Q: What does rMS-RPBEl give for Cs2Rb2AuIBr2 (No. 65)?
A: The energy of mixing from Cs2Rb2AuBr3 and Cs2Rb2AuI3 in the Cmmm structure is 8.182 meV/atom.